Simulation summary

transition-state theory on PBEsol with r2SCAN+rVV10's prefactor gives a single Ru adatom on Cu(100) with Si in a quarter of its top layer (remark: not checked against measurements; the adatom is metastable, as it's lower once it enters or rearranges the surface; functionals disagree on its spin; the added element's arrangement is assumed; the prefactor is assumed, and may be tenfold off; only a scale, as the barrier is under 3 kT) an exchange rate per path with a surface atom at 250 °C of 2.7e+11 s⁻¹ and an exchange rate per path with a surface atom at 400 °C of 5e+11 s⁻¹.
transition-state theory on r2SCAN+rVV10 predicts that an isolated Cu adatom on one pseudomorphic Cu layer grown on Mo(110) (remark: not checked against measurements; it's partly embedded in the top layer; the added element's arrangement is assumed; the prefactor is assumed, and may be tenfold off) has an exchange rate per path with a surface atom at 25 °C of 5.1e+10 s⁻¹ and an exchange rate per path with a surface atom at 100 °C of 1.3e+11 s⁻¹.
transition-state theory on r2SCAN+rVV10 gives the Mo monomer on W(110) with a quarter of the first-layer atoms replaced by Pb (remark: not checked against measurements; the adatom is metastable, as it's lower once it enters or rearranges the surface; the added element's arrangement is assumed; the prefactor is assumed, and may be tenfold off) an exchange rate per path with a surface atom at 25 °C of 1e-15 s⁻¹, an exchange rate per path with a surface atom at 100 °C of 4.1e-10 s⁻¹, an exchange rate per path with a surface atom at 250 °C of 0.0010 s⁻¹ and an exchange rate per path with a surface atom at 400 °C of 3.6 s⁻¹.